First-principles data

Co single atom + V_S(top) + V_S(bottom), nearest pair, in free-standing 1T-PtS2 monolayer; r²SCAN+rVV10 (remark: not checked against measurements; the saddle is unconfirmed; the empty opening is metastable; assumes that the spin changes freely; leaving the opening costs more); barrier to pass through the sheet from where it lands 0.78 eV
one lead atom on an unsupported, defect-free monolayer of 1T-ZrS2; r²SCAN+rVV10 (remark: not checked against measurements; may not be converged; assumes that the spin changes freely); barrier to pass through the sheet from where it lands 4.59 eV
one Rh atom on free-standing monolayer InSe with one Se vacancy in the upper face; HSE06+rVV10 on r²SCAN+rVV10 geometries (remark: not checked against measurements; a trap on the path costs more to leave; from below, a trap on the path costs more to leave); barrier to pass through the sheet from where it lands (from above) 1.16 eV
one Ta atom on free-standing pristine monolayer 1T-HfSe2; RPBE on r²SCAN+rVV10 geometries (remark: not checked against measurements); barrier to pass through the sheet from where it lands 1.30 eV
one tungsten atom on free-standing graphene with a six-atom hole (one ring) whose 6 rim atoms are replaced by nitrogen; r²SCAN+rVV10 (remark: not checked against measurements; the atom falls into the opening, which then holds it; leaving the opening costs more); barrier to pass through the sheet from where it lands 0.00 eV
one scandium atom on an unsupported, defect-free monolayer of 1T-ZrS2; rev-vdW-DF2 on r²SCAN+rVV10 geometries (remark: not checked against measurements; assumes that the spin changes freely); barrier to pass through the sheet from where it lands 2.61 eV
isolated cesium atom on a free-standing hexagonal BN monolayer with a divacancy; rev-vdW-DF2 on r²SCAN+rVV10 geometries (remark: not checked against measurements); barrier to pass through the sheet from where it lands 5.60 eV
In adatom on a free-standing 1T-PtS2 monolayer containing a single top-layer S vacancy; rev-vdW-DF2 on r²SCAN+rVV10 geometries (remark: not checked against measurements); barrier to pass through the sheet from where it lands (from above) 2.32 eV; barrier to pass through the sheet from where it lands (from below) 1.97 eV
Ru adatom on a free-standing 1H-TaS2 monolayer containing a single top-layer S vacancy; r²SCAN+rVV10 on rev-vdW-DF2 geometries (remark: not checked against measurements; a trap on the path costs more to leave; from below, a trap on the path costs more to leave; noisy, as this method makes the sheet falsely magnetic); barrier to pass through the sheet from where it lands (from above) 1.92 eV; barrier to pass through the sheet from where it lands (from below) 1.65 eV
one K atom on free-standing monolayer 1H-WSe2 with a vacancy of one W and three of its Se neighbours (cut from the upper face); HSE06+rVV10 on r²SCAN+rVV10 geometries (remark: not checked against measurements); barrier to pass through the sheet from where it lands (from above) 2.44 eV; barrier to pass through the sheet from where it lands (from below) 2.39 eV
one Sn atom on free-standing graphene with a four-atom hole (one C and its three neighbours); RPBE on r²SCAN+rVV10 geometries (remark: not checked against measurements; a lower path may be missing; leaving the opening costs more); barrier to pass through the sheet from where it lands 2.11 eV
Fe adatom on a free-standing 1T-SnS2 monolayer containing a single top-layer S vacancy; r²SCAN+rVV10 (remark: not checked against measurements); barrier to pass through the sheet from where it lands (from above) 1.16 eV; barrier to pass through the sheet from where it lands (from below) 2.18 eV; barrier to pass through the sheet from its deepest site 2.35 eV
one Au atom on free-standing graphene with a six-atom hole (one ring) whose 6 rim atoms are replaced by O; RPBE on r²SCAN+rVV10 geometries (remark: not checked against measurements; the saddle is unconfirmed); barrier to pass through the sheet from where it lands 0.84 eV
one Sn atom on free-standing pristine monolayer GaS; HSE06+rVV10 on r²SCAN+rVV10 geometries (remark: not checked against measurements; assumes that the spin changes freely); barrier to pass through the sheet from where it lands 1.95 eV
Mo adatom on a free-standing 1H-WS2 monolayer containing a single top-layer S vacancy; rev-vdW-DF2 on r²SCAN+rVV10 geometries (remark: not checked against measurements; from below, a trap on the path costs more to leave; assumes that the spin changes freely); barrier to pass through the sheet from where it lands (from above) 4.58 eV; barrier to pass through the sheet from where it lands (from below) 1.89 eV
In adatom on a free-standing 1H-WSe2 monolayer containing a single top-layer Se vacancy; HSE06+rVV10 on r²SCAN+rVV10 geometries (remark: not checked against measurements); barrier to pass through the sheet from where it lands (from above) 6.12 eV; barrier to pass through the sheet from where it lands (from below) 5.22 eV